First-principles data

Compound, System, Theory, Remark, Result
Si36N22C28H54 model of a-SiCN:H at 39 at% H, "one NH3 molecule, most stable site in a single supercell, center 2 Å from the nearest unperturbed host atom, shortest guest–host distance d(N–H) = 1.91 Å, static", r2SCAN+rVV10, the glass is a bond-switching model, "ω_harm of the guest (7th highest mode, fixed host) 460 cm^-1; ω_harm of the guest (8th highest mode, fixed host) 400 cm^-1; ω_harm of the guest (9th highest mode, fixed host) 280 cm^-1; ω_harm of the guest (10th highest mode, fixed host) 200 cm^-1; ω_harm of the guest (11th highest mode, fixed host) 150 cm^-1; ω_harm of the guest (12th highest mode, fixed host) 110 cm^-1"
porous organosilicate glass (SiCOH) with a CH3:Si ratio of 2:3 (Si27C18O45H54 model), "one Ar atom, at the top of the barrier in one periodic cell's bottleneck, closest contact 2.88 Å between Ar of the gas and H of the glass, opening centred 2.81 Å from the nearest atom of the undisturbed structure", r2SCAN+rVV10, "the glass is a bond-switching model; the top is approximate, as no saddle converged", maximum guest harmonic frequency in the frozen-host approximation 70 cm^-1; 2nd largest harmonic wavenumber of the guest species with the host immobilized 40 cm^-1
"SiN:H (amorphous, H content 20 at.%, model Si44N62H26)", "one NH3 molecule, most stable site in a single supercell, center 2 Å from the nearest unperturbed host atom, shortest guest–host distance d(N–H) = 1.86 Å, static", r2SCAN+rVV10, "the glass is a bond-switching model; for the intact gas, which may also react with the glass", "ω_harm of the guest (7th highest mode, fixed host) 440 cm^-1; ω_harm of the guest (8th highest mode, fixed host) 360 cm^-1; ω_harm of the guest (9th highest mode, fixed host) 200 cm^-1; ω_harm of the guest (10th highest mode, fixed host) 130 cm^-1; ω_harm of the guest (11th highest mode, fixed host) 110 cm^-1"
non-crystalline SiC hydrogenated to 42 at.% H (cell formula Si40C44H60), "one CO2 molecule, at the top of the barrier in one periodic cell's bottleneck, closest contact 2.02 Å between O of the gas and H of the glass, opening centred 1.73 Å from the nearest atom of the undisturbed structure", r2SCAN+rVV10, "the glass is a bond-switching model; for the intact gas, which may also react with the glass", "ω_harm of the guest (7th highest mode, fixed host) 200 cm^-1; ω_harm of the guest (8th highest mode, fixed host) 150 cm^-1"
organosilicate glass (SiCOH) with one methyl group to three Si (modelled as Si30C10O55H30), "one Cl2 molecule, at one cell's lowest site, centred 2.6 Å from the nearest atom of the undisturbed glass, closest contact Cl to H 2.91 Å, at rest", r2SCAN+rVV10, the glass is a bond-switching model, "maximum guest harmonic frequency in the frozen-host approximation 540 cm^-1; 2nd largest harmonic wavenumber of the guest species with the host immobilized 90 cm^-1; 3rd highest harmonic eigenfrequency of the guest with the glass immobilised 70 cm^-1; ω_harm of the guest (4th highest mode, fixed host) 60 cm^-1; ω_harm of the guest (5th highest mode, fixed host) 40 cm^-1; ω_harm of the guest (6th highest mode, fixed host) 30 cm^-1"
Si36F8O68 model of FSG (SiOF) containing 7 atom % F, "one H2O molecule, transition state with closest guest–host pair H···O at 2.30 Å, in one cell's bottleneck, bounded by a ring of 11 Si plus 11 O and centred 1.96 Å from the nearest atom of the glass without the guest", r2SCAN+rVV10, the glass is a bond-switching model, "maximum guest harmonic frequency in the frozen-host approximation 3850 cm^-1; 2nd largest harmonic wavenumber of the guest species with the host immobilized 3750 cm^-1; 3rd highest harmonic eigenfrequency of the guest with the glass immobilised 1600 cm^-1; ω_harm of the guest (4th highest mode, fixed host) 500 cm^-1; ω_harm of the guest (5th highest mode, fixed host) 460 cm^-1; ω_harm of the guest (6th highest mode, fixed host) 250 cm^-1"
amorphous organosilicate dielectric (SiCOH) with a CH2 bridge fraction of 0.25 (model composition Si32C16O48H32), "one NH3 molecule, transition-state geometry, bottleneck of one simulation cell, centered 0.84 Å from the nearest atom of the unperturbed host, shortest guest–host contact 1.97 Å (H···H)", r2SCAN+rVV10, "the glass is a bond-switching model; what the saddle joins is unconfirmed; a lower path may be missing; the top is approximate, as no saddle converged", "ω_harm of the guest (7th highest mode, fixed host) 470 cm^-1; ω_harm of the guest (8th highest mode, fixed host) 330 cm^-1; ω_harm of the guest (9th highest mode, fixed host) 260 cm^-1; ω_harm of the guest (10th highest mode, fixed host) 200 cm^-1; ω_harm of the guest (11th highest mode, fixed host) 150 cm^-1"
amorphous SiOCN with 11 at.% H (Si40O40N18C10H14 model), "one CO2 molecule, most stable site in a single supercell, center 2.93 Å from the nearest unperturbed host atom, shortest guest–host distance d(O–H) = 2.40 Å, static", r2SCAN+rVV10, "the glass is a bond-switching model; for the intact gas, which may also react with the glass", "maximum guest harmonic frequency in the frozen-host approximation 2400 cm^-1; 2nd largest harmonic wavenumber of the guest species with the host immobilized 1350 cm^-1; 3rd highest harmonic eigenfrequency of the guest with the glass immobilised 640 cm^-1; ω_harm of the guest (4th highest mode, fixed host) 630 cm^-1; ω_harm of the guest (5th highest mode, fixed host) 90 cm^-1; ω_harm of the guest (6th highest mode, fixed host) 70 cm^-1"
glassy Si4O5N2, "one HCl molecule, most stable site in a single supercell, center 2.76 Å from the nearest unperturbed host atom, shortest guest–host distance d(H–O) = 1.61 Å, static", r2SCAN+rVV10, "a learned potential made the glass; for the intact gas, which may also react with the glass", "maximum guest harmonic frequency in the frozen-host approximation 2350 cm^-1; 2nd largest harmonic wavenumber of the guest species with the host immobilized 660 cm^-1; 3rd highest harmonic eigenfrequency of the guest with the glass immobilised 570 cm^-1; ω_harm of the guest (4th highest mode, fixed host) 190 cm^-1; ω_harm of the guest (5th highest mode, fixed host) 140 cm^-1; ω_harm of the guest (6th highest mode, fixed host) 80 cm^-1"
glassy TiO2, "one Ne atom, transition state with closest guest–host pair Ne···O at 2.27 Å, in one cell's bottleneck, bounded by a ring of 5 Ti plus 5 O and centred 1.34 Å from the nearest atom of the glass without the guest", r2SCAN+rVV10, "a learned potential made the glass; bonds of the glass change; the top is approximate, as no saddle converged", maximum guest harmonic frequency in the frozen-host approximation 350 cm^-1; 2nd largest harmonic wavenumber of the guest species with the host immobilized 260 cm^-1
amorphous silicon oxycarbide with 9% C and no H (modelled as Si42C10O64), "one Cl2 molecule, at one cell's lowest site, centred 3.08 Å from the nearest atom of the undisturbed glass, closest contact Cl to O 2.71 Å, at rest", r2SCAN+rVV10, "the glass is a bond-switching model; for the intact gas, which may also react with the glass", "maximum guest harmonic frequency in the frozen-host approximation 530 cm^-1; 2nd largest harmonic wavenumber of the guest species with the host immobilized 120 cm^-1; 3rd highest harmonic eigenfrequency of the guest with the glass immobilised 100 cm^-1; ω_harm of the guest (4th highest mode, fixed host) 70 cm^-1; ω_harm of the guest (5th highest mode, fixed host) 50 cm^-1; ω_harm of the guest (6th highest mode, fixed host) 40 cm^-1"
borophosphosilicate glass with three B and two P to 14 Si (modelled as Si28B6P4O75), "one Kr atom, at one cell's lowest site, centred 2.9 Å from the nearest atom of the undisturbed glass, closest contact Kr to O 3.12 Å, at rest", r2SCAN+rVV10, the glass is a bond-switching model, maximum guest harmonic frequency in the frozen-host approximation 80 cm^-1; 2nd largest harmonic wavenumber of the guest species with the host immobilized 70 cm^-1; 3rd highest harmonic eigenfrequency of the guest with the glass immobilised 50 cm^-1
organosilicate glass (SiCOH) with CH3/Si = 1 (Si22C22O33H66 model), "one NH3 molecule, static geometry at the minimum-energy site of one simulation cell, centre 2.28 Å from the closest atom of the guest-free glass, closest contact H···H = 2.31 Å", r2SCAN+rVV10, the glass is a bond-switching model, "maximum guest harmonic frequency in the frozen-host approximation 3570 cm^-1; 2nd largest harmonic wavenumber of the guest species with the host immobilized 3560 cm^-1; 3rd highest harmonic eigenfrequency of the guest with the glass immobilised 3440 cm^-1; ω_harm of the guest (4th highest mode, fixed host) 1640 cm^-1; ω_harm of the guest (5th highest mode, fixed host) 1630 cm^-1; ω_harm of the guest (6th highest mode, fixed host) 1030 cm^-1"
hydrogenated amorphous silicon carbonitride (SiCN:H) with 21% H (modelled as Si46N32C26H28), "one HCl molecule, at one cell's lowest site, centred 1.6 Å from the nearest atom of the undisturbed glass, closest contact H to N 1.92 Å, at rest", r2SCAN+rVV10, "the glass is a bond-switching model; bonds of the glass change; for the intact gas, which may also react with the glass; counted from a lower form of the glass", "maximum guest harmonic frequency in the frozen-host approximation 2220 cm^-1; 2nd largest harmonic wavenumber of the guest species with the host immobilized 670 cm^-1; 3rd highest harmonic eigenfrequency of the guest with the glass immobilised 600 cm^-1; ω_harm of the guest (4th highest mode, fixed host) 120 cm^-1; ω_harm of the guest (5th highest mode, fixed host) 100 cm^-1; ω_harm of the guest (6th highest mode, fixed host) 50 cm^-1"
amorphous SiO2, "one HCl molecule, at one cell's bottleneck, in a ring of 8 Si and 8 O atoms, centred 2.03 Å from the nearest atom of the undisturbed glass, closest contact H to O 1.91 Å, at the transition state", r2SCAN+rVV10, a learned potential made the glass, "maximum guest harmonic frequency in the frozen-host approximation 2800 cm^-1; 2nd largest harmonic wavenumber of the guest species with the host immobilized 560 cm^-1; 3rd highest harmonic eigenfrequency of the guest with the glass immobilised 280 cm^-1; ω_harm of the guest (4th highest mode, fixed host) 250 cm^-1; ω_harm of the guest (5th highest mode, fixed host) 170 cm^-1"
glassy HfSiO4, "one Ar atom, TS at one cell's bottleneck, 3 Hf/4 Si/7 O ring, center 1.96 Å from nearest undisplaced glass atom, min. contact Ar–O 2.47 Å", r2SCAN+rVV10, a learned potential made the glass; bonds of the glass change, maximum guest harmonic frequency in the frozen-host approximation 290 cm^-1; 2nd largest harmonic wavenumber of the guest species with the host immobilized 160 cm^-1
non-crystalline sp² BN, "one Ar atom, most stable site in a single supercell, center 3.15 Å from the nearest unperturbed host atom, shortest guest–host distance d(Ar–B) = 3.16 Å, static", r2SCAN+rVV10, the glass is a bond-switching model, maximum guest harmonic frequency in the frozen-host approximation 110 cm^-1; 2nd largest harmonic wavenumber of the guest species with the host immobilized 80 cm^-1; 3rd highest harmonic eigenfrequency of the guest with the glass immobilised 40 cm^-1
amorphous SiBCN with 8 at.% H (Si28B24N54C8H10 model), "one NH3 molecule, at the top of the barrier in one periodic cell's bottleneck, closest contact 1.93 Å between H of the gas and N of the glass, opening centred 1.47 Å from the nearest atom of the undisturbed structure", r2SCAN+rVV10, "the glass is a bond-switching model; for the intact gas, which may also react with the glass; the gas only turns or shifts at the saddle; counted from a lower form of the glass; a lower path may be missing", "maximum guest harmonic frequency in the frozen-host approximation 3670 cm^-1; 2nd largest harmonic wavenumber of the guest species with the host immobilized 3590 cm^-1; 3rd highest harmonic eigenfrequency of the guest with the glass immobilised 3470 cm^-1; ω_harm of the guest (4th highest mode, fixed host) 1650 cm^-1; ω_harm of the guest (5th highest mode, fixed host) 1570 cm^-1; ω_harm of the guest (6th highest mode, fixed host) 1240 cm^-1"
hydrogenated amorphous carbon (a-C:H) with 36% H (modelled as C96H54), "one CO2 molecule, at one cell's bottleneck, in a ring of 21 C atoms, centred 1.52 Å from the nearest atom of the undisturbed glass, closest contact O to H 1.83 Å, at the transition state", r2SCAN+rVV10, "the glass is a bond-switching model; for the intact gas, which may also react with the glass", "ω_harm of the guest (7th highest mode, fixed host) 190 cm^-1; ω_harm of the guest (8th highest mode, fixed host) 110 cm^-1"
amorphous Si2N2O, "one Kr atom, at one cell's bottleneck, in a ring of 6 Si, 2 N and 4 O atoms, centred 1.98 Å from the nearest atom of the undisturbed glass, closest contact Kr to N 2.44 Å, at the transition state", r2SCAN+rVV10, a learned potential made the glass, maximum guest harmonic frequency in the frozen-host approximation 280 cm^-1; 2nd largest harmonic wavenumber of the guest species with the host immobilized 190 cm^-1
glassy HfO2, "one Ar atom, transition state with closest guest–host pair Ar···O at 2.48 Å, in one cell's bottleneck, bounded by a ring of 5 Hf plus 5 O and centred 1.59 Å from the nearest atom of the glass without the guest", r2SCAN+rVV10, a learned potential made the glass; bonds of the glass change; a lower path may be missing, maximum guest harmonic frequency in the frozen-host approximation 300 cm^-1; 2nd largest harmonic wavenumber of the guest species with the host immobilized 260 cm^-1
"phosphosilicate glass (P/Si molar ratio 0.125, simulated as Si32P4O74)", "one CH4 molecule, TS at one cell's bottleneck, 9 Si/1 P/10 O ring, center 2.23 Å from nearest undisplaced glass atom, min. contact H–O 2.01 Å", r2SCAN+rVV10, the glass is a bond-switching model, "ω_harm of the guest (13th highest mode, fixed host) 370 cm^-1; ω_harm of the guest (14th highest mode, fixed host) 260 cm^-1"
glassy Ta3N5, "one H2O molecule, most stable site in a single supercell, center 2.43 Å from the nearest unperturbed host atom, shortest guest–host distance d(H–N) = 1.54 Å, static", r2SCAN+rVV10, "a learned potential made the glass; for the intact gas, which may also react with the glass", "maximum guest harmonic frequency in the frozen-host approximation 3520 cm^-1; 2nd largest harmonic wavenumber of the guest species with the host immobilized 2430 cm^-1; 3rd highest harmonic eigenfrequency of the guest with the glass immobilised 1540 cm^-1; ω_harm of the guest (4th highest mode, fixed host) 940 cm^-1; ω_harm of the guest (5th highest mode, fixed host) 800 cm^-1; ω_harm of the guest (6th highest mode, fixed host) 620 cm^-1"
hydrogenated a-Si containing 10 atomic percent hydrogen (represented by H12Si108), "one H2O molecule, static geometry at the minimum-energy site of one simulation cell, centre 2.69 Å from the closest atom of the guest-free glass, closest contact H···H = 1.89 Å", r2SCAN+rVV10, "a learned potential made the glass; for the intact gas, which may also react with the glass", "maximum guest harmonic frequency in the frozen-host approximation 3790 cm^-1; 2nd largest harmonic wavenumber of the guest species with the host immobilized 3690 cm^-1; 3rd highest harmonic eigenfrequency of the guest with the glass immobilised 1590 cm^-1; ω_harm of the guest (4th highest mode, fixed host) 260 cm^-1; ω_harm of the guest (5th highest mode, fixed host) 170 cm^-1; ω_harm of the guest (6th highest mode, fixed host) 130 cm^-1"